HSE run on orthorhombic O3PbZr, Hf_Pb center, lattice site 4g, 4 bonds to O averaging 2.50 Å finished: distance from the Hf atom to its nearest neighbour, O (charge +2) = 2.09 Å, displacement of the Hf atom from the lattice site (charge +2) = 0.49 Å, distance from the Hf atom to its nearest neighbour, O (charge 0) = 2.02 Å, displacement of the Hf atom from the lattice site (charge 0) = 0.51 Å, distance from the Hf atom to its nearest neighbour, O (charge -1) = 2.01 Å, displacement of the Hf atom from the lattice site (charge -1) = 0.48 Å